Computed values

r2SCAN run on BeMg2P2 in No. 194 finished: density = 2.07 g/cm^3, cohesive energy = 3.41 eV per atom
r2SCAN+rVV10 run on CdAgCsSe2 in No. 67 finished: volume = 30.2 Å³ per atom
r2SCAN run on 3R-CuLaO2 finished: maximum eigenvalue of the hole effective-mass tensor = 6.01 mₑ, energy separation between the highest and second-highest valence bands at the VBM k-point = 0.00 eV, minimum CB to CB+1 separation ΔE_min around the CBM = 1.56 eV, minimum splitting between the top two valence bands near the VBM = 0.00 eV, absolute CBM offset between spin channels = 0.00 eV, magnitude of the exchange splitting of the valence band edge = 0.00 eV
Boltzmann equation in PET-MAD, on a structure that the potential relaxed and DFT didn't run on Tl3CuO2 in C2/c, temperature: 300 finished: mean lattice thermal conductivity κ_L at 300 K (BTE, machine learning potential) = 0.49 W/m·K, lattice thermal conductivity along the most conductive direction at 300 K from the Boltzmann transport equation with a machine-learned potential = 0.66 W/m·K, smallest principal value of the MLIP-based BTE lattice thermal conductivity tensor at 300 K = 0.36 W/m·K, MLIP-based Boltzmann-transport lattice thermal conductivity anisotropy (highest/lowest direction) at 300 K = 1.83, mean lattice contribution to the thermal conductivity at 300 K with all elements monoisotopic (Boltzmann equation, machine-learnt potential) = 0.49 W/m·K, avg. phonon linewidth/frequency (300 K, BTE, ML potential) = 8.0 %